Crystal; Symmetry; System; Theory; Remark; Result
trigonal Ta2C (ditantalum carbide); P-3m1, #164; interstitial Zn (Zn_{i}) diffusion; PBEsol on r2SCAN geometries; not checked against measurements; "migration barrier within the (001) plane 3.71 eV; upper bound on the migration barrier for three-dimensional diffusion 4.57 eV; transition-state solution energy of Zn, highest saddle, vs. elemental bulk Zn 8.19 eV"
amorphous In-Ga-Zn-O (In:Ga:Zn = 3:2:1); -; "O atom (bonded to 1 In and 2 Ga; 2.92 Å from the defect) at interstitial H (charge -1; as H on metal; nearest metals Ga at 1.7 Å, In at 2.1 Å, In at 2.1 Å, In at 2.9 Å and Ga at 3.2 Å)"; LAK on r2SCAN geometries; "such values missed their lab check; a learned potential made the glass; usually not the lowest form at this charge"; ¹⁷O quadrupole coupling C_Q (eQV_zz/h) 4.06 MHz
MoS2 in the monolayer limit; -; one impact of a neutral 25 eV Kr atom, projectile launched perpendicular to the surface, aimed to miss one top-layer sulfur atom by 1.44 Å and another by 1.89 Å, 0 K target, depths taken from the highest host atom, negative above it; r2SCAN molecular dynamics; one trajectory, not a mean; "ΔPE at 95 fs 20.20 eV; ΔPE at 167.2 fs 14.62 eV; ΔPE at 186 fs 11.69 eV; ΔPE at 201.9 fs 8.69 eV; ΔPE at 231.7 fs 6.82 eV; ΔPE at 272.4 fs 7.30 eV"
Mo_i in amorphous Al2SiO5; -; net charge 0, mean of the cells; PBEsol on r2SCAN geometries; "not checked against measurements; a learned potential made the glass; an electronic state is unsure; may be too low, as a lower state was found; a lower path may be missing"; Em (10 Å, from lowest-energy site) 2.25 eV
5-layer stack of BN in Ab Ca Ab Ca Ab stacking; -; stacking sequence read from the bottom up, capital letters denote anions; rev-vdW-DF2; "not checked against measurements; this method probably binds layers somewhat too strongly"; interlayer binding energy Eb per interface 21.33 meV/Å^2
amorphous In-Ga-Zn-O (In:Ga:Zn = 1:1:2); -; "Zn atom (neighbours O at 1.87, 1.90 and 2.05 Å; nearest metal In at 2.78 Å; 2.41 Å from the defect) at an O vacancy holding one H (charge 0; as H on metal; the missing O was bonded to 1 In, 1 Ga and 2 Zn; nearest metals In at 1.6 Å, Zn at 2.3 Å, Zn at 2.4 Å, Ga at 2.4 Å and Ga at 3.5 Å)"; r2SCAN; "not checked against measurements; a learned potential made the glass; the isotropic part lacks core polarization; this form is never the stable one in HSE06"; "isotropic ⁶⁷Zn hyperfine coupling constant 91.0 MHz; principal ⁶⁷Zn hyperfine coupling constant of smallest magnitude 80.0 MHz; intermediate-magnitude principal value of the ⁶⁷Zn hyperfine tensor 87.0 MHz; largest-magnitude ⁶⁷Zn A-tensor principal component 106 MHz"
bare 4H-SiC(11-20); -; "Cl atom (in Cl3Si; bonded to Si; one of 2 alike) of reacted SiCl4 (split into Cl3Si (on C and Si) and Cl (on Si)), coverage 0.93 per nm²"; PBEsol ΔSCF on r2SCAN+rVV10 geometries; "its lab check passed, but had no case like this; other products may be lower"; Cl 2p3/2 BE (vs. E_vac of the adsorbate-free surface, one-point calibration to experiment) 205.60 eV
an NbOI2-type monolayer of NbOClBr (Cl and Br on alternate bridges, with the metals paired across Cl); -; relaxed from a polar start; r2SCAN+rVV10; this method missed its lab check; δM along the M–O chain axis 0.115 Å
monoclinic As2Se3; P21/c; Sc on As's site, on the 4e site with 3 Se neighbours at a mean 2.42 Å; r2SCAN+rVV10 with HSE06 band edges; less sure for a partly filled d or f shell; "(0/-) thermodynamic transition level above the valence band edge 1.71 eV; (0/-) thermodynamic transition level below the conduction band edge 0.28 eV"
ZrF4 in the amorphous phase; -; reaction Zr(C2H5)* + F* + Zn(C2H5)2(g) → Zr(C2H5)2* + ZnF(C2H5)(g) at a top Zr atom (originally bonded to 6 F), surface area of 1.39 nm² per cell; ωB97M-V//r2SCAN+rVV10; "not checked against measurements; one site of one small amorphous model"; reaction energy of ligand uptake 1.29 eV
AbC CaB-derived PtSSe/HfS2 bilayer with the upper PtSSe layer translated by 5/6 of the long diagonal, Se-Pt-S from the bottom; -; upper-case anion and lower-case cation sites, lettered from below, strained to a common lattice, AbC AbC located at 1/3; r2SCAN+rVV10; not checked against measurements; "interlayer sliding energy measured from the AbC AbC registry 49.66 meV per unit cell; distance from the top atomic plane of the lower layer to the bottom atomic plane of the upper layer 3.465 Å; electrostatic potential jump from the vacuum below to the vacuum above -666.9 mV"
single Pb_ad on clean Al2O3(0001) (α phase); -; -; r2SCAN+rVV10; -; "minimum adatom–O distance at the TS of the lowest-barrier hop 2.52 Å; vertical distance above the clean surface's outermost atom at the saddle of the minimum-barrier hop 2.09 Å; q_Bader at the saddle point of the easiest hop 0.18 e; magnitude of the adatom's Hirshfeld magnetic moment (spin only) at the easiest hop's transition state 0.00 Bohr magnetons"
OH-covered a-SiO2 with 4.1 OH sites per nm²; -; "reaction (O)2Al(OiPr)* + H2O → (O)2Al(OH)* + iPrOH (co-reactant's ligand exchange; following O-H* + AlMe2(OiPr) → O-AlMe(OiPr)* + CH4 and then O-H* + O-AlMe(OiPr)* → (O)2Al(OiPr)* + CH4; the grafted Al is bonded to two O, one OH and one Si of the surface), in-plane supercell area of 1.45 nm²"; HSE06-D3(BJ)//r2SCAN+rVV10 with a ωB97M-V cluster correction; "not checked against measurements; one patch of a glass that a learned potential made"; "reaction energy with reactants and products at infinite separation 0.30 eV; reaction energy ΔEr before product desorption, referenced to the separated reactants -1.55 eV; energy of desorption of the volatile reaction product 1.85 eV"
Si0.5Ge0.5(100)-(2 × 1) with singly H-capped dimer atoms and 6.5 × 10¹⁴ cm⁻² of H replaced by F; -; recoil ejection of Si from the surface, kick along the outward normal to the Si atom and not to its ligands, which has 3 Si-F and 1 Si-Ge bonds to the surface or its ligands and lies 0.98 Å below the highest atom, 1.22 nm² cell at 0 K, one trajectory after a recoil of 5.487 eV, the departing fragment being the kicked atoms with any ligands that hung on them, less any that have broken away; r2SCAN molecular dynamics; -; "maximum decelerating force on the outgoing fragment 1.47 eV/Å; rise of the departing fragment at the greatest force 0.15 Å"
bixbyite indium sesquioxide; -; Ga_{In}-N_{O}, charge +1, on the In site with 6 O at 2.13 to 2.23 Å, atom: O with 1 N at 1.56 Å and 2 In at 2.23 to 2.26 Å, 1.6 Å from the defect; r2SCAN ΔSCF; such values missed their lab check; "ΔEB(O 1s) relative to the perfect crystal 1.40 eV; O 1s BE shift due to initial-state effects, relative to the perfect lattice 1.41 eV; ΔEB(O 1s) due to final-state effects (vs. the pristine host) -0.01 eV"
Ge-H bond cleavage in Ge(SiH3)3-H, a SiGe cluster model, by aqueous HF with H3O⁺; -; 3 additional explicit water molecules, 1 M preassociated etchant, direct pathway without adduct formation; r2SCAN-D4/SMD//B3LYP-D4; this method missed its lab check; "relative Gibbs energy of the pre-reactive complex (25 °C, separated reactants as zero) 32.4 kJ/mol; relative Gibbs free energy of the TS for Ge–F formation, Ge–H cleavage and 3 H transfers at 25 °C (separated reactants = 0) 130.8 kJ/mol; G(product complex) − G(separated reactants) at 25 °C 29.2 kJ/mol"